DFT results

When the ScCr(BO3)2(10-14) surface (space group R-3) is calculated with r2SCAN+U, the ionization potential (IP) is 6.56 eV.
We ran HSEsol on TlAu2ScCl6 (space group C2/m) and found that its E_f is -1.20 eV per atom.
We ran r2SCAN meta-GGA on TlZn2AuTe4 (space group I-42m) and found that its compression modulus is 46 GPa.
When HgZn2Sb3 (space group P2_1/c) is calculated with r2SCAN's bands fitted to HSE06's (with spin-orbit coupling), the band gap used in the calculation (HSE06 with spin-orbit coupling) is 0.55 eV.